DFT (r2SCAN) predicts that the germanium-oxygen pair (Ge_Al–O_i) in corundum (aluminum(III) oxide) (charge -1, atom: Al with 7 O at 1.85 to 2.20 Å, 2.1 Å from the defect) has a ground-state Bader charge of Al of 2.53 e and a shift in the QTAIM atomic charge of Al from its value in the defect-free crystal of 0.01 e.